Computed values

Eu2O2S in P-3m1 | r2SCAN | E_f: -2.8 eV/atom
lutetium rhenium osmium silicide (LuRe2OsSi2) in Amm2 | r2SCAN | E_f: -0.6 eV/atom
cesium cobalt oxide (Cs5Co2O7) in Cmce | HSE06 | E_f: -1.2 eV/atom
pyrochlore-type lead(II) titanate, non-spin-polarized | PBE | E_f: -2.1 eV/atom; vs expt.: PbTiO3 (macedonite, P4mm): formation enthalpy = -1198.7 kJ/mol (298.15 K)
Sc2Al3F15 in P-6m2 | r2SCAN | E_f: -3.9 eV/atom
ThTiGeO6 in Cm | HSE06 | E_f: -2.9 eV/atom
silver lead telluride (AgPbTe2) in Fd-3m | r²SCAN+rVV10 | E_f: -0.2 eV/atom
caesium lead bromide in Cmcm | HSEsol | E_f: -1.3 eV/atom
barium scandium uranium oxide (Ba3Sc2UO9) in P-3m1 | r2SCAN | E_f: -3.5 eV/atom
Cu4B12S7 in F4132 | r²SCANh | E_f: -0.2 eV/atom
La2Mn3O9 in Cmmm | r2SCAN | E_f: -2.6 eV/atom
thallium vanadium chloride (Tl4VCl6) in Im-3m | r²SCAN+U+rVV10 | E_f: -1.2 eV/atom
MnVOF3 in Pc | r²SCAN+rVV10 | E_f: -2.9 eV/atom
praseodymium iridium boride (PrIr2B2) in Fddd | PBE | E_f: -0.7 eV/atom
Tl2Cu3Pd2PtO8 in Pmm2 | r²SCAN+rVV10 | E_f: -0.6 eV/atom
La-Th-Al compound La2ThAl3 in P63/mmc | r2SCAN | E_f: -0.3 eV/atom
Ce-Fe-Al compound CeFe4Al8 in I4/mmm | PBE | E_f: -0.4 eV/atom
lanthanum zirconium sulfide (La2ZrS5) in Pmc21 | r2SCAN | E_f: -2.2 eV/atom
Na2BeO2 in Ibam | r2SCAN | E_f: -2.1 eV/atom
Tl2IBr in I41/amd | r2SCAN | E_f: -0.9 eV/atom
manganese rhodium chloride (Mn2RhCl6) in Pnnm | r²SCAN+rVV10 | E_f: -1.3 eV/atom
Zr2N2Te in I4/mmm | r²SCAN+rVV10 | E_f: -1.6 eV/atom
lithium radium fluoride (LiRaF3) in Pm-3m | r²SCAN0 | E_f: -3.8 eV/atom
magnesium nickel hydride (MgNi11H6) in P31m | PBE | E_f: 0.0 eV/atom
magnesium iron germanide (Mg4Fe7Ge6) in Im-3m | PBE | E_f: -0.1 eV/atom
calcium tetrafluoroberyllate in I41/amd | HSE06 | E_f: -3.8 eV/atom
platinum boride (Pt2B) in Fm-3m | r2SCAN | E_f: -0.2 eV/atom
ScMg4Au3 in Pbam | r2SCAN | E_f: -0.6 eV/atom
Pt3Sb2Se2 in C2/m | r2SCAN | E_f: -0.3 eV/atom
cesium aluminum silicide (CsAlSi) in P4/nmm | r2SCAN | E_f: -0.1 eV/atom
HfAsTe in Immm | r²SCAN+rVV10 | E_f: -0.9 eV/atom
pilsenite (Bi4Te3) | PBE | E_f: -0.2 eV/atom